NaInGeF₆ (F4̄3m) | PET-MAD-S 1.6 (machine-learned potential) | bulk modulus: 35 GPa